Calculated properties

When the (10-10) surface of KPbBi [P63mc] (16.1 Å film) is calculated with r²SCAN, the computed bandgap energy is 0.00 eV.

When a neutral In vacancy (site 3 of 5) in In5Al3P8 [Cm] (32-atom cell) is calculated with r2SCAN+rVV10 (remark: doubtful: the moment doesn't fit the electron count, so bands are partly filled on this k-mesh), the cell spin magnetic moment is 1.222 Bohr magnetons and the largest atomic spin magnetic moment is 0.435 Bohr magnetons.

We ran PBEsol on Ag2Ga2MgY2 [C2/m] and found that its longitudinal sound speed in the polycrystalline material is 4.286 km/s, its S-wave velocity of the polycrystalline material is 2.242 km/s and its Debye temperature from elastic constants is 272.6 K.

When BaIn8Ir2Rh4Sr [P2/m] is calculated with r2SCAN+SOC, the electronic density of states near the Fermi level (within about 0.4 eV) is 0.507 states/eV per atom.